| formula | space group | system | functional | relative change in the (001) interplanar spacing [%] |
|---|---|---|---|---|
| LaNiSi | I4<sub>1</sub>md | -2% biaxial strain in the (001) plane | DFT-LDA | 2.063 |
| Ba<sub>2</sub>MnFeO<sub>6</sub> | P4/mmm | +1% biaxial strain in the (001) plane | DFT (PBEsol) | -0.776 |